Simulation summary

compound  space group  system  functional  energy of substitution [eV]
potassium dithiomolybdate  C2/c  antimony incorporated on the sulfur sublattice, site fraction 1/8  r2SCAN  3.20
MgLaPt  P4/nmm  Ir substituting for Pt, 1 in 8  MACE-MPA-0 (machine-learned potential)  0.67